{"formula": "Pt5SnSi", "sg": "P4/mmm", "case": "(112) surface, ending in 2 Pt over PtSnSi", "xc": "DFT-r2SCAN", "mean of the two principal surface stresses (tension positive) [N/m]": 3.4}
{"formula": "ZnMn2Te4", "sg": "Fd-3m", "case": "(110)-oriented surface, ZnMnTe2-terminated, with Te beneath", "xc": "r2SCAN+rVV10", "work function φ [eV]": 5.11}